With r2SCAN, we obtain for PtRuZr$_2$Sb$_2$ (space group I$\bar{4}$2d) a high-frequency edge of the phonon DOS of 256 cm-1, a maximum ω$_{LO}$(Γ) of 252 cm-1, a ⟨ω$_{ph}$⟩ of 160 cm-1, a Debye temperature Θ$_D$ based on the mean phonon frequency ⟨ω⟩ of 307 K, a largest gap in the phonon spectrum of 0 cm-1 and a ZPE of 29.8 meV per atom.

With r2SCAN, we obtain for SmIr<sub>2</sub>Ge<sub>2</sub> (space group P4/nmm) a ħω_max of 36 meV.